| compound | case | theory | remark | result |
|---|---|---|---|---|
| RuO4/Ge(100)-(2×1) with OH and H on opposite ends of each dimer and every OH on the same side of the row | adsorbed as the whole molecule, 0.78 per square nanometre | r²SCAN+rVV10 | the gap nearly closes, so it's sensitive to the cell and method; at best metastable, as a reacted form is lower in r2SCAN+rVV10 | deformation energy of the surface 0.04 eV; deformation energy of the adsorbate 0.09 eV; interaction energy of the deformed adsorbate and surface -0.94 eV; nonlocal dispersion term of the adsorption energy -0.32 eV; zero-point energy change on adsorption 0.01 eV; highest harmonic wavenumber of the adsorbate 960 cm-1 |
| SiH2I2/Si(100)-(2×1) with NH2 and H on opposite ends of each dimer and every NH2 on the same side of the row | adsorbed as the whole molecule, 0.85 per square nanometre | r²SCAN+rVV10 | at best metastable, as a reacted form is lower in r2SCAN+rVV10 | deformation energy of the surface 0.26 eV; deformation energy of the adsorbate 0.80 eV; interaction energy of the deformed adsorbate and surface -1.63 eV; nonlocal dispersion term of the adsorption energy -0.33 eV; zero-point energy change on adsorption 0.03 eV; highest harmonic wavenumber of the adsorbate 2241 cm-1 |
| AlHMe2 adsorbed on bare monoclinic HfO2(-111) | coverage 0.76 per nm², intact | r²SCAN+rVV10 | - | deformation energy of the surface 0.74 eV; deformation energy of the adsorbate 0.79 eV; interaction energy of the deformed adsorbate and surface -4.33 eV; nonlocal dispersion term of the adsorption energy -0.34 eV |
| SiH2Cl2 on hydroxylated α-Al2O3 (1-102) with 4.1 on-top OH and 4.1 bridging OH groups per nm² | adsorbed as the whole molecule, 0.82 per square nanometre | r²SCAN+rVV10 | at best metastable, as a reacted form is lower in r2SCAN+rVV10 | deformation energy of the surface 1.77 eV; deformation energy of the adsorbate 3.07 eV; interaction energy of the deformed adsorbate and surface -6.47 eV; nonlocal dispersion term of the adsorption energy -0.50 eV; zero-point energy change on adsorption 0.07 eV; highest harmonic wavenumber of the adsorbate 2362 cm-1 |
| O2 adsorbed on bare InAs(110) | coverage 0.64 per nm², intact | r²SCAN+rVV10 | a bond of the surface opens | deformation energy of the surface 1.70 eV; deformation energy of the adsorbate 1.83 eV; interaction energy of the deformed adsorbate and surface -4.38 eV; nonlocal dispersion term of the adsorption energy -0.10 eV; zero-point energy change on adsorption 0.04 eV; highest harmonic wavenumber of the adsorbate 754 cm-1 |
| pyridine adsorbed on hydroxylated monoclinic ZrO2(-111), with 2.3 terminal OH, 2.3 bridging OH and 2.3 H2O per nm² | coverage 0.75 per nm², intact | r²SCAN+rVV10 | - | deformation energy of the surface 0.30 eV; deformation energy of the adsorbate 0.02 eV; interaction energy of the deformed adsorbate and surface -1.66 eV; nonlocal dispersion term of the adsorption energy -0.36 eV |
| Ru(EtCp)2 adsorbed on bare GaAs(110) | adsorbed as the whole molecule, 0.74 per square nanometre | r²SCAN+rVV10 | - | deformation energy of the surface 0.08 eV; deformation energy of the adsorbate 0.07 eV; interaction energy of the deformed adsorbate and surface -1.00 eV; nonlocal dispersion term of the adsorption energy -0.61 eV |
| InMe3 adsorbed on GaN(10-10), with one OH on each top Ga and one H on each top N | adsorbed as the whole molecule, 1.01 per square nanometre | r²SCAN+rVV10 | at best metastable, as a reacted form is lower in r2SCAN+rVV10 | deformation energy of the surface 0.19 eV; deformation energy of the adsorbate 0.11 eV; interaction energy of the deformed adsorbate and surface -1.38 eV; nonlocal dispersion term of the adsorption energy -0.38 eV |